Computed values

We ran ωB97X-D3(BJ) on gaseous AuCl(PMe3) (name: chloro(trimethylphosphine)gold) and found that its ZPE is 3.184 eV.

We ran PBE0-D3(BJ)//ωB97X-D3(BJ) on the gas-phase ion-pair formation e⁻ + Ru(allyl)I(CO)3 → Ru(allyl)I(CO)2⁻ + CO⁺ + e⁻ (remark: not checked against measurements) and found that its thermochemical threshold at 0 K is 13.42 eV.

When the elementary step RuCl2(CO)3(ads) + Al(ads) → RuCl(CO)3(ads) + AlCl(ads) on the Al-terminated (100) surface of RuAl is calculated with harmonic transition-state theory on rev-vdW-DF2 (remark: this method missed its lab check on barriers; a lower minimum lies just before the saddle), the log10 of the forward rate coefficient in s⁻¹ per surface site at 200 °C, for unit coverages of the reactants is 13.0, the log10 of the forward rate coefficient in s⁻¹ per surface site at 300 °C, for unit coverages of the reactants is 13.1 and the log10 of the forward rate coefficient in s⁻¹ per surface site at 400 °C, for unit coverages of the reactants is 13.1.

When the gas-phase dissociative ionization e⁻ + TaH2F3 → TaHF3 + H⁺ + 2 e⁻ is calculated with ωB97M-V//ωB97X-D3(BJ) (remark: not checked against measurements), the thermochemical threshold at 0 K is 16.23 eV.

When a free-standing (100) slab of polar orthorhombic (Pca21) ZrO2 with 6 cation layers ([001] polar axis, nitrogen replacing surface oxygen, 1 × (2 N for 3 O) per face per 26 Å²) is calculated with HSE06 on r²SCAN+rVV10 geometries (remark: not checked against measurements; the k-mesh can miss a band edge), the electron affinity Eea of the termination with the higher vacuum energy, using the bulk conduction band edge is 2.79 eV and the electron affinity from the bulk CBM at the surface with the lower vacuum level is 2.75 eV.

We ran HSE06 on r²SCAN geometries on an O atom (bonded to 2 In and 1 Zn; 3.13 Å from the defect) at interstitial H (charge -1; as H on metal; nearest metals Zn at 1.6 Å, Zn at 1.7 Å, In at 2.7 Å, In at 3.4 Å and Ga at 3.6 Å) in a-InGaZnO (In:Ga:Zn = 5:1:6) (remark: such values missed their lab check; a learned potential made the glass; usually not the lowest form at this charge; includes a lasting rearrangement of the glass) and found that its NQCC C_Q for ¹⁷O is 4.33 MHz.

When the etch step (*Si)3Si• + CH3F(g) → (*Si)3SiF + CH3(g) (the dangling bond taking F from CH3F) on H-covered Si(111) with one adatom bound to each topmost Si (computational cell spanning 1.15 nm² in the surface plane) is calculated with r²SCAN+rVV10 (remark: this method missed its lab check on barriers; semilocal DFT tends to lower or remove radicals' barriers), the E_act (adsorbed reactants → TS) is 0.73 eV, the ΔETS vs. isolated reactants is 0.58 eV, the backward activation energy Ea,b (adsorbed products as reference) is 1.72 eV and the overall energy barrier (largest increase from any state to a subsequent one, including desorption) is 0.73 eV.

When a Ga atom (bonded to 4 O; 3.76 Å from the defect) at an O vacancy holding one H (charge +1; as H on metal; the missing O was bonded to 2 In and 2 Ga; nearest metals In at 2.2 Å, Ga at 2.4 Å, Ga at 2.4 Å, In at 2.8 Å and Ga at 3.4 Å) in amorphous In-Ga oxide (In:Ga = 1:1) is calculated with HSE06 on r²SCAN geometries (remark: such values missed their lab check; a learned potential made the glass; the sign means little, as η is near 1), the nuclear quadrupole coupling constant C_Q of ⁷¹Ga is 27.5 MHz.